Computed values

| Compound | Symmetry | System | Method | Remark | Result |
|---|---|---|---|---|---|
| AlH(CH3)(ads) on (Al,Ir)-terminated IrAl(110) with preadsorbed Al (3.9 nm⁻²) | - | lateral cell area: 1.02 nm² | rev-vdW-DF2 | this method missed its lab check on clean surfaces; an adsorbed state may be short-lived | ΔE_form with Al(s) and CH4(g) as reference states -0.72 eV |
| hafnium carbide | Fm-3m | Ca on the Hf site | DFT (r2SCAN) | - | net Bader charge of calcium 1.30 e; Ca site moment, m(Ca) 0 Bohr magnetons; relaxation volume 5.3 Å³; d_min(Ca-C) 2.42 angstrom |
| diffusion of the interstitial N along the Σ7 (321)[-111] symmetric tilt grain boundary in CsCl-type NiAl | - | - | DFT-PBEsol | not checked against measurements | diffusion barrier along [-111] 0.69 eV; diffusion barrier along [1-45] 1.59 eV; lowest-direction migration energy relative to bulk 0.18 eV; migration barrier in the easiest direction minus the bulk's, plus the segregation energy -0.90 eV |
| rutile germanium dioxide | - | Pd on the Ge site | DFT (r2SCAN) | - | nearest-neighbour distance dNN of Pd (neighbour: O), charge 0 1.96 angstrom; off-center displacement of Pd (charge state 0) 0.00 angstrom; nearest-neighbour distance dNN of Pd (neighbour: O), charge -1 1.99 angstrom; off-center displacement of Pd (charge state -1) 0.00 angstrom |
| bare NiSi(010), in the setting Pnma, whose b is the shortest axis | - | surface Ni atom (bonded to H and 4 Si, and to Si of the adsorbate; 0.2 Å above the adsorbate-free surface's top heavy atom) beside intact adsorbed SiH3(NMe2), coverage 0.89 per nm² | PBEsol ΔSCF on r2SCAN+rVV10 geometries | its lab check passed, but had no case like this; the thin slab distorts; the surface is metastable, as it has a lower form | XPS chemical shift of Ni 2p3/2 from the substrate component 0.01 eV |
| polar orthorhombic (Pca21) HfO2 with Gd on 12.5% of the cation sites and compensating vacancies on 3.12% of the O sites | - | (001) film, 0% biaxial strain, Hf28Gd4O62 SQS cell, homogeneous polarization switching via the tetragonal phase | HSE06 on r2SCAN+rVV10 geometries | not checked against measurements | ferroelectric switching barrier 43.1 meV per formula unit |
| a-InGaO (In:Ga = 2:1) | - | O atom (neighbours Ga at 1.80 Å (which has 4 O), Ga at 1.82 Å (4 O), In at 2.20 Å (6 O); 2.54 Å from the defect) at an O vacancy (charge +2; the missing O was bonded to 1 In and 2 Ga; nearest metals Ga at 2.6 Å, In at 2.7 Å, In at 2.9 Å, Ga at 2.9 Å and Ga at 3.5 Å), spectrum broadened by 1 eV, photon energies calibrated using the experimental ZnO peak | r2SCAN with a full core hole | not checked against measurements; a learned potential made the glass; includes a lasting rearrangement of the glass | σ_peak (O K-edge absorption, 1st of 3 peaks) 0.92 Mb; peak absorption cross section at the oxygen K edge (2nd peak out of 3) 0.96 Mb; O K-edge XANES peak cross-section (peak 3 of 3) 0.92 Mb |
| chlorinated alpha-Al2O3(0001), terminal Cl at 5.1 per nm² and bridging OH at 5.1 per nm² | - | reaction O-H* + AlCl3 → O-AlCl2* + HCl (first ligand exchange), lateral cell size 1.37 nm² | rev-vdW-DF2//r2SCAN+rVV10 | r2SCAN+rVV10 missed its lab check on barriers; a higher saddle may lie on the way | reaction barrier with respect to the adsorbed initial state 1.61 eV; ETS relative to the separated reactants 0.95 eV; activation barrier for the reverse reaction, starting from the adsorbed products 1.32 eV; overall barrier for reaction and desorption, taken as the largest uphill energy difference from any earlier to any later state 1.61 eV |
| baddeleyite (zirconia) | - | Ni on the Zr site, charge -1, spin 1/2, about C1 symmetry, nucleus: Ni with 6 O at 1.86 to 2.19 Å, part of the defect and with the most spin | r2SCAN on HSE06 geometries | - | N↑ − N↓ in the atom's Voronoi cell 0.958 electrons |
| an O vacancy near the interface of amorphous HfO2 on monolayer WSe2 | - | 2.5 Å into the amorphous HfO2 from interface 1, at a site bonded to 3 Hf | HISS | one site in one model; a metastable level in HSE06; the same calculation in HSE06 missed its lab check | thermodynamic charge transition level ε(+1/0) relative to the valence band maximum of monolayer WSe2 1.64 eV |
| Mn substituting for Si at the Σ9 (221)[1-10] symmetric tilt grain boundary in fluorite CoSi2 | - | 0.79 solute atoms per nm² | PBEsol + Landauer transport | the same calculation in r2SCAN missed its lab check on pure metals' clean boundaries; what a magnetic solute adds depends strongly on the functional; the functionals differ on the solute's moment; may not be converged | solute-induced increase in specific grain boundary resistance 0.79 fΩ m²; RA product 2.68 fΩ m²; average reflection probability R 68.7 %; area-normalized Landauer conductance 0.2561 ×10¹⁵ S/m² |
| silanol-terminated SiO2 (α-cristobalite, (101) face) with 4.9 single ≡Si–OH sites per nm² | - | O atom (in C7H17HfN2O2; bonded to C and Hf; one of 2 alike) of the adsorbed product of the step O-Hf(NEtMe)3* + HCOOH → O-Hf(NEtMe)2(O2CH)* + HNEtMe (earlier: Hf(NEtMe)4 binds at O-H and loses NEtMe as HNEtMe), surface coverage 0.61 nm⁻² | PBEsol ΔSCF on r2SCAN+rVV10 geometries | not checked against measurements; the product may have lower forms; less sure, as electrons probably drifted into a level that the hole pulls down | EB(O 1s) − EB(O 1s, O bonded to C in HCOOH gas) -0.49 eV |